1. HfSn2Se6 (space group R-3), +1.2% uniaxial strain along [11-20]: r2SCAN+D3(BJ) a-axis lattice constant 6.615 Å, unit-cell edge length c 18.74 Å, density ρ 6.197 g cm⁻³, average nearest-neighbor distance ⟨d_NN⟩ 2.701 Å, minimum distance from Hf to its nearest neighbors 2.697 Å, longest Hf–X distance (X = first-shell neighbor) 2.712 Å
2. Ca2SrBaP2O (space group I4mm), uniaxially strained by -1% along [001]: HSE a-axis lattice constant 4.608 Å, unit-cell edge length c 16.12 Å, density ρ 3.716 g cm⁻³, average nearest-neighbor distance ⟨d_NN⟩ 2.660 Å, minimum distance from P to its nearest neighbors 3.073 Å, longest P–X distance (X = first-shell neighbor) 3.344 Å